Simulation summary

According to LAK on r2SCAN geometries, an O atom (bonded to 4 Zn; 3.79 Å from the defect) at an O vacancy holding one H (charge +1; as H on metal; the missing O was bonded to 2 In and 2 Zn; nearest metals In at 2.0 Å, Zn at 2.2 Å, Zn at 2.2 Å, In at 2.6 Å and Zn at 3.2 Å) in amorphous-phase InGaZnO4 (remark: such values missed their lab check; a learned potential made the glass) has a quadrupole coupling C_Q of ¹⁷O of 3.02 MHz.